DFT results

| Formula | System | Theory | Least positive Hirshfeld partial charge among the silicon atoms [e] | Highest Hirshfeld charge on any Si atom [e] | Hirshfeld charge of the nitrogen atom [e] |
|---|---|---|---|---|---|
| gaseous hmds⁺ | singlet, rearranged, cation of: bis(trimethylsilyl)aminyl radical | ωB97X-D3(BJ) | 0.44 | 0.64 | -0.30 |